Computed values

r2SCAN+rVV10 gives LaGaSe2 (Pm) a crystallographic density D_x of 6.18 g cm⁻³, a ΔE vs. competing phases of 29 meV/atom and a cohesive energy per atom of 4.77 eV/atom.
r2SCAN predicts that triclinic Hg3Mg8PtS12 (P1) (spin-restricted) has a crystallographic density D_x of 4.19 g cm⁻³ and a cohesive energy per atom of 3.44 eV/atom.
r2SCAN predicts that rhombohedral CaHfN2 (R-3m) has a crystallographic density D_x of 7.88 g cm⁻³ and a cohesive energy per atom of 6.32 eV/atom.
r2SCAN predicts that orthorhombic Ni3Si4Zr2 (Cmce) has a crystallographic density D_x of 6.42 g cm⁻³, a ΔE vs. competing phases of 9 meV/atom, a cohesive energy per atom of 5.70 eV/atom and a DOS at E_F of 0.35 per eV per atom.
r2SCAN gives antiperovskite Cr3GaN (Pm-3m) (no spin) a crystallographic density D_x of 7.29 g cm⁻³, a cohesive energy per atom of 3.73 eV/atom and a DOS at E_F of 0.991 per eV per atom.
r2SCAN predicts that CaCeAg4 (Imm2) has a crystallographic density D_x of 7.20 g cm⁻³, a ΔE vs. competing phases of 2 meV/atom, a cohesive energy per atom of 3.17 eV/atom and a DOS at E_F of 0.65 per eV per atom.
rev-vdW-DF2 gives hexagonal MnNi2Te3 (P6_3/mmc) a crystallographic density D_x of 7.90 g cm⁻³, a ΔE vs. competing phases of 78 meV/atom and a DOS at E_F of 0.73 per eV per atom.
HSE06 predicts that trigonal Cu18LiP18Sr17 (P3m1) has a crystallographic density D_x of 4.74 g cm⁻³ and a ΔE vs. competing phases of 10 meV/atom.
r2SCAN+U predicts that trigonal Co36O37 (P3m1) has a crystallographic density D_x of 5.17 g cm⁻³.
r2SCAN gives Al3Ti9N6H (P-31m) (no spin) a crystallographic density D_x of 4.62 g cm⁻³, a cohesive energy per atom of 5.85 eV/atom and a DOS at E_F of 0.395 per eV per atom.
r2SCAN predicts that tetragonal AsBe2Li3Pb (P-4m2) (spin-restricted) has a crystallographic density D_x of 5.03 g cm⁻³ and a cohesive energy per atom of 2.78 eV/atom.
r2SCAN+U gives tetragonal AlCa3FeO12SiZr2 (I-42d) a crystallographic density D_x of 4.08 g cm⁻³ and a ΔE vs. competing phases of -9 meV/atom.
r2SCAN predicts that orthorhombic CaLaSn2 (Pmmn) has a crystallographic density D_x of 5.51 g cm⁻³, a ΔE vs. competing phases of 22 meV/atom, a cohesive energy per atom of 3.97 eV/atom and a DOS at E_F of 0.53 per eV per atom.
r2SCAN+rVV10 predicts that monoclinic CuSbTe (C2/m) has a crystallographic density D_x of 6.19 g cm⁻³, a ΔE vs. competing phases of 99 meV/atom and a cohesive energy per atom of 3.10 eV/atom.
r2SCAN predicts that triclinic O28RuTa7Zn8 (P1) has a crystallographic density D_x of 7.14 g cm⁻³, a ΔE vs. competing phases of 9 meV/atom and a cohesive energy per atom of 5.90 eV/atom.
r2SCAN predicts that hexagonal Sc6Te2Zn (P-62m) has a crystallographic density D_x of 4.88 g cm⁻³, a ΔE vs. competing phases of 12 meV/atom, a cohesive energy per atom of 4.06 eV/atom and a DOS at E_F of 0.98 per eV per atom.
r2SCAN gives rhombohedral Co3Te8 (R-3) a crystallographic density D_x of 7.69 g cm⁻³, a ΔE vs. competing phases of 39 meV/atom, a cohesive energy per atom of 3.04 eV/atom and a DOS at E_F of 0.18 per eV per atom.
r2SCAN gives tetragonal ordered Ga0.5Al0.5P (P-4m2) a crystallographic density D_x of 3.23 g cm⁻³, a ΔE vs. competing phases of 4 meV/atom and a cohesive energy per atom of 3.94 eV/atom.
r2SCAN predicts that tetragonal MnO4V2 (I4_1/amd) has a crystallographic density D_x of 4.86 g cm⁻³, a ΔE vs. competing phases of 13 meV/atom and a cohesive energy per atom of 5.89 eV/atom. Experiment gives MnO4V2 (cubic spinel, Fd-3m) a density of 4.76 g/cm³ (pycnometry).
r2SCAN+rVV10 predicts that tetragonal La2OSc2 (P4/mmm) has a crystallographic density D_x of 5.74 g cm⁻³, a ΔE vs. competing phases of 163 meV/atom, a cohesive energy per atom of 5.10 eV/atom and a DOS at E_F of 1.17 per eV per atom.
r2SCAN gives Mn6ZnGeN2 (P4/mmm) a crystallographic density D_x of 6.52 g cm⁻³, a ΔE vs. competing phases of 6 meV/atom, a cohesive energy per atom of 3.81 eV/atom and a DOS at E_F of 0.36 per eV per atom.
r2SCAN predicts that monoclinic Co4MnSn6 (Cm) has a crystallographic density D_x of 8.31 g cm⁻³, a ΔE vs. competing phases of 124 meV/atom, a cohesive energy per atom of 3.71 eV/atom and a DOS at E_F of 0.43 per eV per atom.
r2SCAN gives Co2Ge (Pnma) a crystallographic density D_x of 9.30 g cm⁻³, a ΔE vs. competing phases of 83 meV/atom, a cohesive energy per atom of 4.43 eV/atom and a DOS at E_F of 0.58 per eV per atom. Measurements on Co2Ge (hexagonal, P63/mmc) find a density of 8.91 g/cm³ (theoretical).
r2SCAN+rVV10 gives orthorhombic BaBiPt (Pnma) a crystallographic density D_x of 10.82 g cm⁻³, a ΔE vs. competing phases of 33 meV/atom, a cohesive energy per atom of 4.47 eV/atom and a DOS at E_F of 0.65 per eV per atom.
r2SCAN+rVV10 predicts that KSH (P21/m) has a crystallographic density D_x of 1.78 g cm⁻³, a ΔE vs. competing phases of -173 meV/atom and a cohesive energy per atom of 3.03 eV/atom. Experiment gives KSH (R-3m) a density of 1.69 g/cm³.
r2SCAN gives cubic CdNPr3 (Pm-3m) a crystallographic density D_x of 6.95 g cm⁻³, a ΔE vs. competing phases of -28 meV/atom and a DOS at E_F of 0.67 per eV per atom.
r2SCAN+rVV10 predicts that CaLa2Bi2 (I4/mmm) has a crystallographic density D_x of 7.06 g cm⁻³, a ΔE vs. competing phases of 39 meV/atom, a cohesive energy per atom of 4.20 eV/atom and a DOS at E_F of 0.53 per eV per atom.
r2SCAN gives triclinic Al7LiN16Ti8 (P-1) a crystallographic density D_x of 4.67 g cm⁻³, a ΔE vs. competing phases of 191 meV/atom, a cohesive energy per atom of 5.97 eV/atom and a DOS at E_F of 0.28 per eV per atom.
r2SCAN predicts that trigonal Be2CaN2 (P-3m1) has a crystallographic density D_x of 3.14 g cm⁻³, a ΔE vs. competing phases of 93 meV/atom and a cohesive energy per atom of 5.03 eV/atom.
r2SCAN predicts that hexagonal Al3Ir (P6_3/mmc) has a crystallographic density D_x of 7.43 g cm⁻³, a ΔE vs. competing phases of -16 meV/atom, a cohesive energy per atom of 5.22 eV/atom and a DOS at E_F of 0.22 per eV per atom.
r2SCAN gives orthorhombic C3TaTi2 (Immm) a crystallographic density D_x of 8.26 g cm⁻³, a ΔE vs. competing phases of -4 meV/atom, a cohesive energy per atom of 7.65 eV/atom and a DOS at E_F of 0.25 per eV per atom.
r2SCAN predicts that tetragonal PdTb4Zn3 (P4/mmm) has a crystallographic density D_x of 8.77 g cm⁻³, a ΔE vs. competing phases of 1 meV/atom and a DOS at E_F of 0.75 per eV per atom.